DFT results

At the LAK on r2SCAN geometries level, an O vacancy (charge +1; the missing O was bonded to 1 In and 3 Ga; nearest metals Ga at 1.8 Å, Ga at 1.8 Å, Ga at 2.3 Å, In at 2.8 Å and Ga at 3.1 Å) in amorphous In-Ga oxide (In:Ga = 1:2) (remark: not checked against measurements; a learned potential made the glass; this form is never the stable one in HSE06) shows a standard deviation of the complete electron paramagnetic resonance line shape from hyperfine coupling to indium, gallium and hydrogen nuclei of 89.1 mT, a standard deviation of the full EPR spectrum due to In, Ga and H hyperfine splittings excluding the largest-contributing nucleus of 17.1 mT and a spin PR (fraction of the ~180-atom supercell) of 0.036.
At the HSE06//r2SCAN+rVV10 level, the removal of one surface atom as H2O(g) on pristine monoclinic ZrO<sub>2</sub>(-111) slab after adding 6.8 HCl per nm² as adsorbate (surface unit cell of 1.33 nm²) (remark: not checked against measurements; a rebuilt layer, which a real surface needn't reach; an upper bound) shows an energy required for removal at the least strongly held site found, any ligands being taken from the surface of 1.09 eV.
According to r2SCAN+rVV10//rev-vdW-DF2, CH<sub>3</sub> adlayer on Si-terminated CoSi<sub>2</sub>(111) (1.12 nm² surface supercell) (remark: not checked against measurements; at best metastable in rev-vdW-DF2; a forced packing, past saturation) has an average binding energy per adsorbate at 12.6 per nm², with negative meaning bound of -1.38 eV.
According to optB88-vdW//rev-vdW-DF2, the reaction Rh(acac)2* + H* → Rh(acac)* + Hacac* on Al/Rh-terminated RhAl(110) (Hacac: acetylacetone (enol), acac: acetylacetonate) (remark: this method puts whole depositions too far uphill) has a ΔE of reaction with adsorbates at infinite separation of 0.06 eV.
According to HSE06 on r2SCAN geometries, an In atom (bonded to 5 O and 1 H; to 6 O without the defect; 2.31 Å from the defect) at an O vacancy holding one H (charge +1; as H on metal; the missing O was bonded to 4 In; nearest metals In at 2.2 Å, In at 2.2 Å, In at 2.3 Å, In at 2.3 Å and In at 3.4 Å) in amorphous In-Ga-Zn-O (In:Ga:Zn = 10:1:1) (remark: such values missed their lab check, which had only other elements; a learned potential made the glass) has a ¹¹⁵In quadrupole coupling C_Q (eQV_zz/h) of 157 MHz.
At the HSE06+rVV10 on r2SCAN+rVV10 geometries level, Li adatom on free-standing graphene with a hexavacancy (one six-membered ring missing) whose 6 rim atoms are replaced by O (remark: the same calculation in r2SCAN+rVV10 missed its lab check) shows an adsorption energy at the most stable site, relative to the isolated atom (positive = bound) of 1.82 eV and an energy of the most strongly bound site measured from the adatom state on the pristine sheet of -0.50 eV.
At the rev-vdW-DF2 level, the reaction MoCl5* + Si* → MoCl4* + SiCl* on Si-terminated tetragonal MoSi2(112) precovered with 16.9 Si per nm² (1.24 nm² cell) (remark: the layer has a lower arrangement that the search missed; the surface itself rearranges; the layer rearranges into a lower form than its reference) shows a stretched Mo-Cl bond length in the TS geometry (bond breaking) of 2.44 Å, a length of the forming Cl-Si bond in the transition state of 3.31 Å, a magnitude of the imaginary vibrational wavenumber at the saddle point, slab kept rigid of 64 cm^-1, a net atomic Bader charges summed over the adsorbate in the transition state of -1.21 e and a ΔZPE‡ (forward) of -0.01 eV.
At the r2SCAN+rVV10 level, the 180° domain wall on the (10-10) plane in wurtzite Al<sub>0.500</sub>Mg<sub>0.250</sub>Si<sub>0.250</sub>N (IDB* boundary (zigzag), random-alloy model with 216 sites, one configuration only) (remark: not checked against measurements) shows an E<sub>DW</sub> of 226 mJ/m² and an average domain wall migration barrier per unit area for a one-step advance of a flat wall of 504 mJ/m².